When the Mg–Mg complex (Mg_Zr–Mg_Zr) in monoclinic zirconium dioxide (P21/c, #14) is calculated with HSE06 (remark: the host may rearrange around Mg_Zr–Mg_Zr(-1)), the total magnetization for charge state q = -1 is 1 μB.
When Ga-site Mg (Mg_Ga) in rhombohedral gallium trifluoride is calculated with r2SCAN with HSE06 band edges (remark: further charges may be stable), the ZPL (e⁻ capture at q = 0) is 4.72 eV, the relaxation energy for electron capture in charge state 0 is 2.22 eV, the average vibrational quantum for electron capture by a centre of charge 0 is 42 meV, the HR factor S, lower limit (e⁻ capture, charge state 0) is 53.1, the classical energy barrier to non-radiative electron capture by the defect in charge state 0 is 0.71 eV and the photoluminescence peak energy for radiative recombination of a conduction-band electron with the defect in charge state 0 is 2.51 eV.
When the (-112) surface of TiSn4O10 (P-1, #2) (5 O termination above Ti2Sn8O10, from the bulk band edges) is calculated with r²SCAN, the EA is 5.52 eV.
When a Hf vacancy (V_Hf) in Hf2(CN2)N2 (P-3m1, #164) is calculated with r2SCAN with HSE06 band edges, the ZPL (e⁻ capture at q = +2) is 1.80 eV, the relaxation energy for electron capture in charge state +2 is 1.13 eV, the average vibrational quantum for electron capture by a centre of charge +2 is 94 meV and the classical energy barrier to non-radiative electron capture by the defect in charge state +2 is 0.10 eV.
We ran r2SCAN with HSE06 band edges on a Sr vacancy (V_Sr) in Sr4Zr3TiO12 (P-1, #2) (most favourable growth environment for this defect, position 2i, (x, y, z) = (0.0, 0.48, 0.74)) (remark: further charges may be stable) and found that its formation energy in the +2 charge state with the Fermi level at the valence band maximum is 2.57 eV, its formation energy in the +1 charge state with the Fermi level at the valence band maximum is 3.17 eV, its formation energy in the 0 charge state with the Fermi level at the valence band maximum is 3.60 eV and its formation energy in the -2 charge state with the Fermi level at the valence band maximum is 5.46 eV.
When N on the O site (N_O) in baddeleyite-type tantalum oxynitride is calculated with r2SCAN with HSE06 band edges (remark: further charges may be stable), the (+3/-1) defect level above the top of the valence band is 1.00 eV and the (+3/-1) defect level below the bottom of the conduction band is 2.12 eV.
When a neutral Sn vacancy in FeSn2 (I4/mcm) (Sn-rich) is calculated with r²SCAN, the formation energy without structural relaxation is 1.44 eV and the change in total magnetic moment is 0.0 μB.
When the (11-20) surface of ZrRhGa (P-62m, #189) (half a layer of Ga termination above 2 Zr) is calculated with r²SCAN, the work function φ is 3.31 eV.
We ran r2SCAN+rVV10 on the (110) surface of KBiP2S7 (P21/c, #14) (S termination above S, from the bulk band edges) and found that its E_vac − E_VBM is 6.23 eV.
We ran r²SCAN on a random alloy of Sn0.381Ti0.619O2 (P42/mnm) and found that its mean Sn–O NN distance is 2.05 Å and its mean Ti–O NN distance is 1.98 Å.
When the C–H complex (C_O–H_i) in bixbyite indium(III) oxide (Ia-3, #206) is calculated with HSE06 (remark: the host may rearrange around C_O–H_i(+5); C_O–H_i(+5) may not be converged; C_O(+6) may not be converged), the complex binding energy (Fermi level in the middle of the gap, isolated defects minus complex) is -1.19 eV.
We ran HSE06 on Mg on Ga's site in Ba2MgGa2P4 (C2/m) and found that its (+1/-1) defect level above the top of the valence band is 0.59 eV and its (+1/-1) defect level below the bottom of the conduction band is 0.33 eV.